At the HSE06-D3(BJ)//r2SCAN+rVV10 level, the reaction Mg-O-H* + Hf(NMe2)4 → Mg-O-Hf(NMe2)3* + HNMe2 (next cycle's ligand exchange; following O-H* + MgCp2 → O-Mg(C5H5)* + CpH and then O-Mg(C5H5)* + H2O → O-Mg(OH)* + CpH; the grafted Mg is bonded to two O and one OH of the surface) on α-cristobalite SiO2(101) surface with a single-silanol density of 4.9 nm⁻² (periodic surface cell, 1.63 nm²) (remark: r2SCAN+rVV10 missed its lab check on barriers; a barrierless path may exist; a lower path may exist; other bonds change too; the reference surface relaxed to a lower form) shows an activation barrier from the adsorbed state of 0.63 eV.
At the HSE06-D3(BJ)//r2SCAN+rVV10 level, the reaction Si3H8(g) + H* → Si2H5* + SiH4(g) (exchange with a surface group; the molecule's Si atom gives one of its own H atoms to the leaving group, and takes the surface's) at a surface Ge atom next to Ge on H-terminated Si(001)-(2×1) (periodic surface cell, 2.36 nm²) (remark: not checked against measurements) shows an activation barrier from the adsorbed state of 1.83 eV, an apparent activation energy (TS relative to the separated reactants) of 1.16 eV, an energy barrier of the reverse surface reaction, from adsorbed products of 2.11 eV and an overall barrier height, largest energy difference between any state and a later, higher one, counting desorption of 1.83 eV.
According to RPBE//r2SCAN+rVV10, the reaction SiH4(g) → SiH3* + H* (dissociative adsorption) at the two atoms of one dimer (bare Ge and bare Ge) on clean Ge(001)-(2×1) under −3.0% biaxial strain (periodic surface cell, 2.41 nm²) (remark: r2SCAN+rVV10 missed its lab check on barriers) has an activation barrier from the adsorbed state of 0.75 eV, an apparent activation energy (TS relative to the separated reactants) of 0.85 eV, a reverse reaction barrier of 1.62 eV and an effective energy barrier (largest climb from any state to any later state on the path) of 0.85 eV.
At the HSE06-D3(BJ)//r2SCAN+rVV10 with a CCSD(T) cluster correction level, the reaction SiH3* → SiH2* + H* (decomposition of an adsorbed fragment; the group's H moves to a surface Si atom that is two bonds from its site) at two neighbouring top atoms (Si-SiH3 and bare Si) on 4H-SiC(0001) that is otherwise covered with H (periodic surface cell, 0.98 nm²) (remark: r2SCAN+rVV10 missed its lab check on barriers) shows a ΔE‡ of 0.55 eV and a reverse reaction barrier of 0.76 eV.
At the optB88-vdW//r2SCAN+rVV10 level, the reaction O-H* + RuCp2 → O-Ru(C5H5)* + CpH (RuCp2 = bis(cyclopentadienyl)ruthenium) on (0001) surface of β-Si3N4 with 6.0 OH and 6.0 NH groups per square nanometre (simulation cell cross-section 1.50 nm²) (remark: r2SCAN+rVV10 missed its lab check on barriers; the slab has a lower form) shows an E_a from the adsorbed state of 1.67 eV and an apparent barrier (transition state vs. separated reactants) of 0.91 eV.
According to r2SCAN+rVV10, the reaction SnH3* → SnH* + H2(g) (elimination from an adsorbed fragment; the group's H leaves with one of its own H atoms) at the two atoms of one dimer (Si-SnH3 and Si-H) on otherwise hydrogen-terminated Si(001) 2x1 surface (periodic surface cell, 2.36 nm²) (remark: not checked against measurements; a higher saddle may lie on the way; a lower path may exist; the surface rearranged as it relaxed) has a ΔE‡ of 1.33 eV and an energy barrier of the reverse surface reaction, from adsorbed products of 0.75 eV.
According to ωB97M-V//r2SCAN+rVV10, the reaction O-H* + SiCl4 → O-SiCl3* + HCl (first ligand exchange) on hydroxylated α-Al2O3(0001), with 15.3 bridging OH per nm² (1.37 nm² cell) (remark: r2SCAN+rVV10 missed its lab check on barriers) has an activation barrier from the adsorbed state of 0.80 eV, an apparent activation energy (TS relative to the separated reactants) of 0.31 eV and an overall barrier height, largest energy difference between any state and a later, higher one, counting desorption of 0.80 eV.
According to RPBE//r2SCAN+rVV10, the ligand transfer F* + HCl → Cl* + HF, which hands Cl to a top Zn atom (originally bonded to 4 F and 1 O) on fluorinated wurtzite ZnO(10-10), with 11.9 F per nm² (1.34 nm² cell) (remark: r2SCAN+rVV10 missed its lab check on barriers; the surface is metastable, as it has a lower form) has an intrinsic activation energy (relative to the adsorbed reactant) of 0.16 eV, an energy of the transition state relative to the isolated reactants of 0.41 eV and a transition-state energy relative to the adsorbed products of 0.25 eV.
According to optB88-vdW//r2SCAN+rVV10, the reaction Ru(PhEt)(Et-chd) → Ru(PhEt)* + Et-chd* (Ru(PhEt)(Et-chd) = (1-ethyl-1,4-cyclohexadiene)(ethylbenzene)ruthenium) at a full inhibitor layer of pyridine (bound by pyridine → C5H4N* + ½ H2; 4.5 per nm²), less one molecule per cell, on pristine TiN(100) (simulation cell cross-section 1.78 nm²) (remark: not checked against measurements; from a constrained structure, not a true saddle; its electronic state is in doubt) has an E_a from the adsorbed state of 4.35 eV.
At the r2SCAN+rVV10 level, the reaction [C4H10O3P]H* + MoO2Cl2 → [C4H10O3P]MoOCl2(OH)* at a full inhibitor layer of butylphosphonic acid (bound by BuPO3H2 → PC4H10O3* + ½ H2; 5.4 per nm²) on W(110) (clean surface) (simulation cell cross-section 1.48 nm²) (remark: not checked against measurements; the adsorbed precursor is ionized, so this holds only at about one per cell) shows an E_a from the adsorbed state of 0.63 eV.
According to optB88-vdW//r2SCAN+rVV10, the reaction O-H* + Hf(MeCp)2Me2 → O-Hf(MeCp)Me2* + MeCpH (Hf(MeCp)2Me2 = dimethylbis(methylcyclopentadienyl)hafnium) at a full inhibitor layer of aniline (bound by aniline + OH* → C6H6N* + H2O; 4.2 per nm²) on a-HfO2 (6.7 OH/nm²) (simulation cell cross-section 1.19 nm²) (remark: not checked against measurements; crowded by its periodic images; from a constrained structure, not a true saddle; one patch of a glass that a learned potential made) has an E_a from the adsorbed state of 6.60 eV.
According to rev-vdW-DF2//r2SCAN+rVV10, the reaction C3H7Cl2Si* → C3H7* + Cl2Si* at a full inhibitor layer of trichloro(propyl)silane (bound by Si(nPr)Cl3 → SiC3H7Cl2* + Cl*; 2.0 per nm²) on Cu(111) (clean surface) (simulation cell cross-section 1.48 nm²) (remark: r2SCAN+rVV10 missed its lab check on layers' densities and losses; an unconfirmed saddle) has an energy barrier to reaction of 1.49 eV.